At the PET-OMat-S (machine-learned potential) level, Cd3Zn5S8 (space group No. 6) shows a formation enthalpy of -0.73 eV/atom. At the r²SCAN level, a two-dimensional (2D) nanosheet of Hf2ZrSnSe8 (remark: doubtful: it includes the strain energy of another functional's geometry) shows a formation enthalpy of -1.22 eV/atom. At the LDA level, HfZrTaSe6 (space group No. 8) (remark: doubtful: it includes the strain energy of another functional's geometry) shows a formation enthalpy of -1.17 eV/atom. At the PW91 level, cubic NiAs2 shows a formation enthalpy of -0.25 eV/atom. At the MACE-MPA-0 (machine-learned potential) level, LaScNb2O8 (space group C2) shows a formation enthalpy of -3.16 eV/atom. At the PBE+D3(BJ) level, MnReS4 (space group No. 2) shows a formation enthalpy of -0.68 eV/atom. At the rev-vdW-DF2 level, HfTaC2 (space group R-3m) (remark: doubtful: it includes the strain energy of another functional's geometry) shows a formation enthalpy of -0.92 eV/atom. At the SCAN level, layered hexagonal AlN (space group P63/mmc) (remark: doubtful: it includes the strain energy of another functional's geometry) shows a formation enthalpy of -1.52 eV/atom. Experimentally, AlN (wurtzite, P63mc) has a formation enthalpy of -318.4 kJ/mol (300 K). At the r²SCAN level, Ir2RhCo9 (space group No. 189) (remark: doubtful: it includes the strain energy of another functional's geometry) shows a formation enthalpy of 0.04 eV/atom. According to r2SCAN+D3(BJ)-ATM, In4Ga4As4BiSb3 (space group No. 160) has a formation enthalpy of -0.26 eV/atom. According to r²SCAN, AgInBr4 (space group No. 14) has a formation enthalpy of -0.91 eV/atom. According to optB86b-vdW, Si5C3Ge2 (space group No. 44) (remark: doubtful: it includes the strain energy of another functional's geometry) has a formation enthalpy of 0.20 eV/atom. According to GGA-PBE, HfZrTiGeO8 (space group No. 3) (remark: doubtful: it includes the strain energy of another functional's geometry) has a formation enthalpy of -2.82 eV/atom. At the LDA level, In9AlGa2N12 (space group No. 157) shows a formation enthalpy of -0.37 eV/atom. At the r²SCAN level, In4Ga3P6As (space group No. 8) (remark: doubtful: it includes the strain energy of another functional's geometry) shows a formation enthalpy of -0.41 eV/atom. According to LDA, BaGe3 (space group No. 194) has a formation enthalpy of -0.45 eV/atom. According to r²SCAN, ZrTa5C6 (space group No. 164) has a formation enthalpy of -0.80 eV/atom. At the GGA-PBEsol level, In2GaAl3N6 (space group No. 8) shows a formation enthalpy of -0.80 eV/atom. According to r²SCAN, AlGaAs2 (space group No. 8) (remark: doubtful: it includes the strain energy of another functional's geometry) has a formation enthalpy of -0.53 eV/atom. According to revPBE, In5GaPSb2As3 (space group No. 8) (remark: doubtful: it includes the strain energy of another functional's geometry) has a formation enthalpy of -0.21 eV/atom. According to PET-MAD-S 1.6 (machine-learned potential), AgAl3 (space group No. 187) has a formation enthalpy of 0.00 eV/atom. According to GGA-PBEsol, YNbO4 (space group No. 14) has a formation enthalpy of -3.20 eV/atom. At the GGA-PBE level, GaAlSb2 (space group No. 8) shows a formation enthalpy of 0.05 eV/atom. At the GGA-PBEsol level, HfTi2Si3O12 (space group No. 1) shows a formation enthalpy of -3.00 eV/atom.